{"compound": "TiGa2F8", "space_group": "C2/m", "system": "(010) surface, 10.3 Å film", "method": "GGA-PBEsol", "theoretical minimum vertical band gap [eV]": 1.141}
{"compound": "UOs2Si2", "space_group": "C2/m", "system": "v_Os[0] center, 30-atom simulation cell", "method": "GGA-PBEsol", "mean radial shift ⟨Δr⟩ of the defect's first neighbours (negative if inward) [angstrom]": -0.271, "maximum host-atom displacement Δr_max [angstrom]": 0.272}